Calculated properties

- Ca3Mn2SbO9 (space group P-1): r²SCAN+U Js 0.48 T, spin polarization P at the Fermi energy 100 %
- Cs2HgNpCl6 (space group No. 59): r²SCAN+rVV10 Js 0.088 T
- NaCoH2BP2O9 (space group No. 14): r²SCAN+U Js 0.21 T
- CrV3O10 (space group No. 115): r²SCAN+U+rVV10 Js 0.068 T, spin polarization P at the Fermi energy 100 %
- CrCoNi6 (space group No. 38): r²SCAN Js 0.27 T, spin polarization P at the Fermi energy -73 %
- NaNpO2(AsO4) (space group P-1): r²SCAN+U Js 0.082 T
- YMgSi (space group No. 189): r²SCAN Js 0.16 T, spin polarization P at the Fermi energy 6 %
- CrNi15Ge4 (space group P4/mmm): r²SCAN Js 0.087 T, spin polarization P at the Fermi energy 41 %
- BaMnUO6 (space group No. 149): r²SCAN+U Js 0.25 T
- CrNi9Si2 (space group No. 123): r²SCAN Js 0.18 T, spin polarization P at the Fermi energy 45 %
- ScNb4Mn5 (space group P4/mmm): r²SCAN Js 0.39 T, spin polarization P at the Fermi energy -25 %
- Co2Ni9Zn (space group P4/mmm): r²SCAN Js 0.89 T, spin polarization P at the Fermi energy -59 %